First-principles data

Calculations on Rh₃NiAl₄ (P4/mmm) with SevenNet-0 (machine-learned potential) (remark: without LO-TO splitting) yield a top zone-centre optical mode of 365 cm-1.
Calculations on CdZn₃SSe₃ (Cm) with PET-OMat-S (machine-learned potential) (remark: without LO-TO splitting) yield a top zone-centre optical mode of 278 cm-1.
With PBEsol, we obtain for USbAs (P4/nmm) (remark: without LO-TO splitting) a top zone-centre optical mode of 181 cm-1.
Calculations on Cr₇Pt (I4/mmm) with MACE-MPA-0 (machine-learned potential) (remark: without LO-TO splitting) yield a top zone-centre optical mode of 266 cm-1.